Mg2MnTi3O8 [R-3m] by DFT (r2SCAN) -> net magnetic moment 0.21 μB per atom
CaCo5O10 [C2/c, #15] by r2SCAN+U -> net magnetic moment 0.00 μB per atom
Tl2GeS4 [P21/c] by r2SCAN+rVV10 -> net magnetic moment 0.00 μB per atom
Mg13Ti5O12N6 [C2/m, #12] by DFT (r2SCAN) -> net magnetic moment 0.00 μB per atom